DFT results

SCAN run on Ba3SrMg8 (P3m1), neutral Sr-on-Ba antisite (next to 3 Ba, 12 Mg and 1 Sr), 36-atom cell finished: electronic density of states near the Fermi level (within about 0.4 eV) = 0.759 states/eV per atom
r²SCAN+D3(BJ)-ATM run on Nb2Mo2S7Se (Pm), point defect Va_S^0 (site 1 of 7), calculated in a cell of 24 atoms finished: electronic density of states near the Fermi level (within about 0.4 eV) = 0.459 states/eV per atom
PBEsol run on Yb8AlPt7Bi8 (P-4m2), dopants on mutually distant sites (remark: doubtful: two programs disagree under PBEsol) finished: electronic density of states near the Fermi level (within about 0.4 eV) = 5.384 states/eV per atom
r²SCAN run on CaNiGa6 (P4/mmm) (remark: doubtful: the average over energy may be far from the value at the Fermi level itself, and can even change the other way) finished: electronic density of states near the Fermi level (within about 0.4 eV) = 0.259 states/eV per atom
r²SCAN run on Mg4Zr4PdAu3In4 (P-43m) (remark: doubtful: the average over energy may be far from the value at the Fermi level itself, and can even change the other way) finished: electronic density of states near the Fermi level (within about 0.4 eV) = 0.411 states/eV per atom
PBEsol run on TaNb3Co8 (P3m1), neutral Co vacancy (site 2 of 4), 36-atom cell finished: electronic density of states near the Fermi level (within about 0.4 eV) = 1.417 states/eV per atom, electron spin polarization in an energy window around EF = -6.20 %, total magnetic moment per cell = 4.367 μB, maximum site-projected spin moment = 0.686 μB
rev-vdW-DF2 run on fluorite-type PtSn2 (Fm-3m), Sb substituting for Sn, 1 in 16 finished: electronic density of states near the Fermi level (within about 0.4 eV) = 0.395 states/eV per atom
PBEsol run on Y2Ni4Ge3Si (P-4m2) finished: electronic density of states near the Fermi level (within about 0.4 eV) = 0.543 states/eV per atom
rVV10 run on TaWMoSe6 (Cm) finished: electronic density of states near the Fermi level (within about 0.4 eV) = 0.398 states/eV per atom
HSE12s run on LaAg6Al6 (C2/m), point defect Va_Al^0 (site 2 of 2), calculated in a cell of 26 atoms finished: electronic density of states near the Fermi level (within about 0.4 eV) = 0.289 states/eV per atom
r²SCAN+SOC run on Sc3Sb2Te (P63/mmc), point defect Cl_Te, 1/6 substitution finished: electronic density of states near the Fermi level (within about 0.4 eV) = 0.459 states/eV per atom
LDA run on PdZrWSe6, point defect Cl_Se (site 4 of 6) in a sheet, 1/18 substitution finished: electronic density of states near the Fermi level (within about 0.4 eV) = 0.271 states/eV per atom
r²SCAN run on Y8C3Se4O (R-3m), point defect Se_i^0, calculated in a cell of 32 atoms finished: electronic density of states near the Fermi level (within about 0.4 eV) = 0.160 states/eV per atom
r²SCAN run on AgCuTl2Cl6 (I4/mmm), point defect Ga_Tl, 1/8 substitution finished: electronic density of states near the Fermi level (within about 0.4 eV) = 0.227 states/eV per atom
r²SCAN+SOC run on RuRhFe2P4 (Pm) finished: electronic density of states near the Fermi level (within about 0.4 eV) = 0.385 states/eV per atom, maximum site-projected spin moment = 0.294 μB, maximum absolute local orbital moment = 0.002 μB
rev-vdW-DF2 run on Au6In3Sb2 (P21/c) finished: electronic density of states near the Fermi level (within about 0.4 eV) = 0.335 states/eV per atom
HSE06 run on CoGa2Al6 (P31m), point defect Va_Ga^0, calculated in a cell of 54 atoms finished: electronic density of states near the Fermi level (within about 0.4 eV) = 0.274 states/eV per atom
optB88-vdW run on Ir2AuTe4 (Fd-3m) finished: electronic density of states near the Fermi level (within about 0.4 eV) = 0.398 states/eV per atom
MS-PBEl run on L12 TaRh3 (Pm-3m), point defect Al_Rh, doped with 8.33% aluminum finished: electronic density of states near the Fermi level (within about 0.4 eV) = 0.459 states/eV per atom
WC run on BaRh6Si4 (P-6m2), point defect Sn_Si (9-fold site), doped with 25% tin finished: electronic density of states near the Fermi level (within about 0.4 eV) = 0.405 states/eV per atom
HSE06 run on Zr3AlN (Cmcm), point defect S_N, 1/6 substitution finished: electronic density of states near the Fermi level (within about 0.4 eV) = 0.403 states/eV per atom
r²SCAN+SOC run on Ca2Pt3AlGe4 (P-4m2) finished: electronic density of states near the Fermi level (within about 0.4 eV) = 0.385 states/eV per atom
AM05 run on Hf2GeAs3 (P-4m2), neutral As vacancy (8-fold site), 24-atom cell finished: electronic density of states near the Fermi level (within about 0.4 eV) = 0.372 states/eV per atom
WC run on Mg3Y3Ir2Zn (P31m) finished: electronic density of states near the Fermi level (within about 0.4 eV) = 0.649 states/eV per atom